- a parallel bilayer of WS2 in AbA AbA stacking, at -2% biaxial strain, sites lettered from the bottom, anions in capitals: rev-vdW-DF2 (remark: not checked against measurements; sensitive to the choice of valence shells) relative stacking energy (AbA BcB set to zero) 63.41 meV per unit cell, vdW gap d_vdW (atomic plane to atomic plane) 3.643 Å
- GaInZnO4 (No. 160), Er at the Ga position (Er_Ga), ordered supercell, charge state 0, 1E+20 defects/cc, isotropic average: HSE06 (partly with r2SCAN force constants) + T-matrix and Boltzmann transport (remark: the same calculation in r2SCAN missed its lab check; the real, disordered material conducts heat much less well) phonon heat conductivity at a temperature of 200 K 33.3 W/m-K, phonon heat conductivity at a temperature of 400 K 15.1 W/m-K, phonon heat conductivity at a temperature of 600 K 9.91 W/m-K
- pseudomorphic In0.5Ga0.5As on InP(001), mean line of the regular As atoms inside the In0.5Ga0.5As in a stack: PBEsol on HSE06 geometries (remark: one small model of the interface; the alloy is an ordered stand-in) site-to-site standard deviation of the initial-state As 3d binding energy shift 0.00 eV
- gaseous bis(1-dimethylamino-2-methyl-2-propoxo)germanium (Ge(dmamp)2), N atom (bonded to 3 C), isolated molecule: PBEsol ΔSCF on r2SCAN+rVV10 geometries N 1s BE (vs. E_vac, one-point calibration to experiment) 404.76 eV, shift in N 1s core ionisation energy relative to nitrogen attached to 3 H in NH3 gas -0.76 eV
- the Σ13 (510)[001] symmetric tilt grain boundary in rock-salt TiN: RPBE (remark: not checked against measurements) grain boundary energy per unit area 1.634 J m⁻²
- CH3C(CH)N on the Si-terminated (111) surface of CoSi2: RPBE//rev-vdW-DF2 (remark: the same calculation in rev-vdW-DF2 missed its lab check) ΔEf (vs. CH4(g), NH3(g), H2(g)) 4.02 eV
- Rh (No. 225), unsupported (111) film with a thickness of 2.2 nm, made, 10 ML, T = 300 K, I ∥ [10-1]: r²SCAN (remark: not checked against measurements; magnetic here, unlike the bulk, perhaps spuriously; functionals differ widely on its moments) ballistic Landauer conductance per width 52.4 G₀/nm, specific ballistic conductance Gb/A 1.85 ×10¹⁵ S/m², ballistic conductance per unit area normalised by its bulk value 0.798, ratio of electrical conductivity to that of the bulk for a common constant relaxation time 0.630, relative contribution of the higher-conductance spin channel to the ballistic conductance 50 %
- the gas-phase dissociative electron attachment e⁻ + SnMe2(OMe)2 → SnMe(OMe)2⁻ + CH3: r2SCAN-D4//ωB97X-D3(BJ) (remark: not checked against measurements) thermochemical threshold at 0 K 0.24 eV